Formula & System & Method & Remark & Energy to move that N into the electrode [eV] \\
\hline
wurtzite-type AlN(0001) capacitor with O-terminated RuO2(101) electrodes at zero bias & 8 cation planes thick, rutile RuO2 strained to fit the film, single domain, polarized from bottom to top, with one N moved from the film's outermost layer into the electrode at the top interface, one per 50 Å², neutral cell & RPBE on r2SCAN+rVV10 geometries & not checked against measurements; an electrode reconstructed & 5.86 \\